Computed values

SrFeTi(PO4)3 (No. 161)
functional: r²SCAN+U
Vzz at the Ti nucleus: -0.53 ×10²¹ V/m²
ηQ(Ti): 0.00
absolute value of the nuclear quadrupole coupling constant of titanium: 3.14 MHz
frequency of the uppermost Ti NQR line: 0.673 MHz
Vzz at the P nucleus: -1.61 ×10²¹ V/m²
ηQ(P): 0.95

Na2CaP2O7 (P-1)
functional: r²SCAN shifted to the HSE06 gap
direct absorption edge (α = 1 μm⁻¹): 7.82 eV
calculated absorption edge offset above Eg: 0.90 eV
direct absorption edge (α = 10 μm⁻¹): 8.66 eV
optical absorption coefficient for vertical transitions at a wavelength of 589 nm: 0.00 per μm
ideal PCE at 0.5 μm absorber thickness (direct transitions only): 0.0 %

Cu2TiSn (P4/mmm)
functional: r²SCAN
L*: 70
a*: 7
CIELAB b*: -3
C* value in CIELAB color space: 7

Pd8Au (No. 139)
functional: r²SCAN
Fermi-level DOS projected onto Pd 4d orbitals (per eV per Pd atom): 1.56
Fermi-level DOS projected onto Au 5d orbitals (per eV per Au atom): 0.56